First-principles data

Task: estimate the r2SCAN result for Ca2LaHF6 (I4/mmm, No. 139).
Answer: net spin moment 0.00 μB per atom

Q: What does r2SCAN give for BaAl3Si (I4mm, No. 107)?
A: The net spin moment is 0.00 μB per atom.

Q: What does r2SCAN give for ScTiMo2C4 (R-3m, No. 166)?
A: The net spin moment is 0.00 μB per atom.

Q: What does r2SCAN+rVV10 give for Cs2AuNbS4 (P21/m)?
A: The net spin moment is 0.00 μB per atom.

Q: What does r2SCAN give for SrAuGeH (P3m1)?
A: The net spin moment is 0.00 μB per atom.

Task: estimate the r2SCAN result for HfP2 (Pnma).
Answer: net spin moment 0.00 μB per atom

Task: estimate the r2SCAN+rVV10 result for LaRh (Pm-3m, No. 221).
Answer: net spin moment 0.00 μB per atom

Q: What does r2SCAN give for Nb4BAs3 (P-6m2)?
A: The net spin moment is 0.00 μB per atom.

Task: estimate the r2SCAN result for RaSr (Pm-3m, No. 221).
Answer: net spin moment 0.00 μB per atom

Task: estimate the r2SCAN+rVV10 result for Sr3PbSe4 (I4/mmm, No. 139).
Answer: net spin moment 0.00 μB per atom

Q: What does rev-vdW-DF2 give for rhombohedral SbI3 (R-3)?
A: The net spin moment is 0.00 μB per atom.

Task: estimate the r2SCAN+rVV10 result for HfCl4 (P2/c, No. 13).
Answer: net spin moment 0.00 μB per atom

Task: estimate the PBEsol result for PdIn (Pm-3m, No. 221).
Answer: net spin moment 0.00 μB per atom

Task: estimate the r2SCAN result for Cs2TeS2 (Imm2, No. 44).
Answer: net spin moment 0.00 μB per atom

Q: What does r2SCAN give for Cs2AgGeBr4Cl2 (I4/mmm)?
A: The net spin moment is 0.00 μB per atom.

Task: estimate the r2SCAN+U result for Li2CdMnF6 (R3) (remark: the magnetic order is undecided).
Answer: net spin moment 0.50 μB per atom

Q: What does r2SCAN give for HT-clinoenstatite MgSiO3?
A: The net spin moment is 0.00 μB per atom.

Q: What does r2SCAN+rVV10 give for KIBr2Cl2 (I4cm, No. 108)?
A: The net spin moment is 0.00 μB per atom.

Q: What does rev-vdW-DF2 give for Zr2CBr2 MXene?
A: The net spin moment is 0.00 μB per atom.

Task: estimate the PBEsol result for NbN (P-62m, No. 189).
Answer: net spin moment 0.00 μB per atom

Task: estimate the r2SCAN+rVV10 result for LiSiBO4 (R-3, No. 148).
Answer: net spin moment 0.00 μB per atom

Q: What does r2SCAN give for Ni6SbTe2 (I4mm, No. 107) (remark: the magnetic order is undecided)?
A: The net spin moment is 0.00 μB per atom.

Task: estimate the PBE result for Ba2IrB (P2_1/c, No. 14).
Answer: net spin moment 0.00 μB per atom

Task: estimate the r2SCAN result for VSiP (P4/nmm, No. 129).
Answer: net spin moment 0.00 μB per atom